Calculated properties

gas-phase dissociation Co(CO)(NO)(py) → Co(CO)(py) + NO, py: pyridine by r2SCAN-D4//ωB97X-D3(BJ) (remark: not checked against measurements) => bond strength (BDE, 0 K) 2.24 eV
gas-phase dissociation Sn(OEt)4 → Sn(OEt)3 + OEt by ωB97M-V//ωB97X-D3(BJ) (remark: not checked against measurements; a structure keeps a stray imaginary mode) => bond strength (BDE, 0 K) 3.17 eV
gas-phase Fe(C₆H₆)(C₄H₆) fragmentation yielding Fe(C₄H₆) and C₆H₆, ligand: butadiene by B2GP-PLYP-D3(BJ)//ωB97X-D3(BJ) (remark: not checked against measurements; the double hybrid and the other functionals disagree) => bond strength (BDE, 0 K) 3.38 eV
gas-phase BCl₂[N(Si(CH3)3)2] → BCl₂ + N(Si(CH3)3)2, hmds: bis(trimethylsilyl)amido by ωB97M-V//ωB97X-D3(BJ) (remark: not checked against measurements) => bond strength (BDE, 0 K) 5.73 eV
gas-phase dissociation LaPhCl2 → LaCl2 + Ph by B2GP-PLYP-D3(BJ)//ωB97X-D3(BJ) (remark: not checked against measurements) => bond strength (BDE, 0 K) 3.42 eV
the gas-phase dissociation SiEt(NMe2)2 → Si(NMe2)2 + C2H5 by CCSD(T)//ωB97X-D3(BJ) (remark: not checked against measurements) => bond strength (BDE, 0 K) 1.56 eV
the gas-phase dissociation Ti(NHtBu)(OMe)3 → Ti(NHtBu)(OMe)2 + OCH3 by B2GP-PLYP-D3(BJ)//ωB97X-D3(BJ) (remark: not checked against measurements) => bond strength (BDE, 0 K) 4.24 eV
gas-phase dissociation YCl2(OiPr) → YCl(OiPr) + Cl by CCSD(T)//ωB97X-D3(BJ) (remark: not checked against measurements) => bond strength (BDE, 0 K) 5.30 eV
gas-phase dissociation SbCl3(NMe3) → SbCl2(NMe3) + Cl by r2SCAN-D4//ωB97X-D3(BJ) (remark: not checked against measurements) => bond strength (BDE, 0 K) 3.50 eV
gas-phase dissociation Mg(OH)(acac) → Mg(OH) + acac, acac: acetylacetonato by PBE0-D3(BJ)//ωB97X-D3(BJ) (remark: not checked against measurements) => bond strength (BDE, 0 K) 5.01 eV
gas-phase dissociation InBr3(SMe2) → InBr3 + Me2S by CCSD(T)//ωB97X-D3(BJ) (remark: not checked against measurements) => bond strength (BDE, 0 K) 1.09 eV
isolated-molecule dissociation TiCl₃(Me-amd) → TiCl₃ + Me-amd, Me-amd: N,N'-dimethylacetamidinato by B2GP-PLYP-D3(BJ)//ωB97X-D3(BJ) (remark: not checked against measurements) => bond strength (BDE, 0 K) 3.93 eV
gas-phase dissociation YPhCl2 → YCl2 + Ph by CCSD(T)//ωB97X-D3(BJ) (remark: not checked against measurements) => bond strength (BDE, 0 K) 3.52 eV
gas-phase dissociation Pd(NH2)(acac) → Pd(acac) + NH2, acac: acetylacetonato by PBE0-D3(BJ)//ωB97X-D3(BJ) (remark: not checked against measurements) => bond strength (BDE, 0 K) 2.15 eV
the gas-phase dissociation SiF3(iPr-amd) → SiF3 + iPr-amd, iPr-amd: N,N'-diisopropylacetamidinato by ωB97M-V//ωB97X-D3(BJ) (remark: not checked against measurements) => bond strength (BDE, 0 K) 4.87 eV
the gas-phase dissociation PtHMe(cod) → PtMe(cod) + H, cod: 1,5-cyclooctadiene by r2SCAN-D4//ωB97X-D3(BJ) (remark: not checked against measurements) => bond strength (BDE, 0 K) 3.45 eV
the gas-phase dissociation AsMe2(SiMe3) → AsMe2 + SiMe3 by CCSD(T)//ωB97X-D3(BJ) (remark: not checked against measurements) => bond strength (BDE, 0 K) 2.85 eV
gas-phase Cr(CO)₅(PF₃) fragmentation yielding Cr(CO)₅ and PF₃ by B2GP-PLYP-D3(BJ)//ωB97X-D3(BJ) (remark: not checked against measurements) => bond strength (BDE, 0 K) 2.07 eV
the gas-phase dissociation Cr(OAc)3 → Cr(OAc)2 + OAc by ωB97M-V//ωB97X-D3(BJ) (remark: not checked against measurements) => bond strength (BDE, 0 K) 3.62 eV